DFT results

EAM (force field) run on Ni6Pt2Co3Fe (Immm) finished: S-wave velocity of the polycrystalline material = 2.330 km s⁻¹, Debye temperature from elastic constants = 347.0 K
DFT-PBEsol run on TaNbNiSi2 (Cm) finished: S-wave velocity of the polycrystalline material = 3.837 km s⁻¹, Debye temperature from elastic constants = 527.1 K
DFT-PBEsol run on Ga3Ir3TiHf2Ca3 (Imm2) finished: S-wave velocity of the polycrystalline material = 2.281 km s⁻¹, Debye temperature from elastic constants = 295.7 K
DFT-PBEsol run on Ir4Co4RhTi3 (P2/m) finished: S-wave velocity of the polycrystalline material = 3.220 km s⁻¹, Debye temperature from elastic constants = 457.4 K
DFT-PBEsol run on HfTl2Cl4IBr (Cm) finished: S-wave velocity of the polycrystalline material = 0.839 km s⁻¹, Debye temperature from elastic constants = 90.38 K
MACE-MPA-0 (machine-learned potential) run on GaCd2LiSeS3 (Cm) finished: S-wave velocity of the polycrystalline material = 2.067 km s⁻¹, Debye temperature from elastic constants = 237.9 K
SevenNet-0 (machine-learned potential) run on Ca2SrBa3O6 (P-62m) finished: S-wave velocity of the polycrystalline material = 2.407 km s⁻¹, Debye temperature from elastic constants = 303.8 K
DFT-r2SCAN run on Ag2Ra2LiNaAs4 (C222) finished: S-wave velocity of the polycrystalline material = 2.124 km s⁻¹, Debye temperature from elastic constants = 241.0 K
DFT (LDA) run on Pt10Mn2AsP (I4/mmm) finished: S-wave velocity of the polycrystalline material = 2.219 km s⁻¹, Debye temperature from elastic constants = 302.3 K
PET-OMAD-S (machine-learned potential) run on La4Y2SbP3 (Amm2) finished: S-wave velocity of the polycrystalline material = 2.304 km s⁻¹, Debye temperature from elastic constants = 258.2 K
PET-OMat-S (machine-learned potential) run on Ti3Zr2C4N (Immm) finished: S-wave velocity of the polycrystalline material = 5.259 km s⁻¹, Debye temperature from elastic constants = 773.4 K
DFT-r2SCAN run on NbMo3Al4 (I4mm) finished: S-wave velocity of the polycrystalline material = 3.567 km s⁻¹, Debye temperature from elastic constants = 473.0 K
DFT-PBEsol run on SnNi5 (Cmmm) finished: S-wave velocity of the polycrystalline material = 2.757 km s⁻¹, Debye temperature from elastic constants = 405.5 K, spin polarization near the Fermi level = -10.78 %
PET-OMat-S (machine-learned potential) run on Al8Pt4RhIr (P2/m) finished: S-wave velocity of the polycrystalline material = 2.938 km s⁻¹, Debye temperature from elastic constants = 391.2 K
DFT-r2SCAN run on La2Ir2AlGa2 (Cm) finished: S-wave velocity of the polycrystalline material = 2.024 km s⁻¹, Debye temperature from elastic constants = 246.0 K
DFT-PBEsol run on NiPt5Fe4 (P4/mmm) finished: S-wave velocity of the polycrystalline material = 2.617 km s⁻¹, Debye temperature from elastic constants = 367.4 K